Simulation summary

HSE06 predicts that cassiterite (stannic oxide) (-2.25% (100) biaxial strain) has a c of 3.121 Å, a mass density of 7.041 g/cc, an avg. NN distance r<sub>NN</sub> of 2.042 Å, a minimum first-shell distance around O of 2.042 Å, a maximum first-shell bond length around oxygen of 2.062 Å and a relative change in the (100) interplanar spacing of 2.856 %. Experiment gives unstrained SnO2 (cassiterite (rutile type), P42/mnm) a density of 6.8 g/cm³. Experiment gives unstrained SnO2 (rutile, P42/mnm) a = 4.74, c = 3.19 Å.
HSE06+D3 gives C<sub>4</sub>Cl<sub>3</sub>CoO<sub>4</sub>Si (R3, #146) (-1.5% [11-20] uniaxial strain) a c of 8.980 Å, a mass density of 1.958 g/cc, an avg. NN distance r<sub>NN</sub> of 1.469 Å, a minimum first-shell distance around O of 1.135 Å, a maximum first-shell bond length around oxygen of 1.142 Å and a mean strain normal to the load axis of 0.636 %.